clean (0001) surface of β-Si₃N₄, surface Si atom (bonded to 3 N, and to O of the adsorbate; 0.3 Å below the adsorbate-free surface's top heavy atom; Si-N 1.61 to 1.80 Å, Si-adsorbate O 1.71 Å) beside intact adsorbed CoCp(CO)2, coverage 0.67 per nm²; r²SCAN on r²SCAN+rVV10 geometries (remark: the surface is metastable, as it has a lower form); Bader charge of Si (ground state): 3.09 e; Bader charge of Si (with the core hole, counting its charge): 3.07 e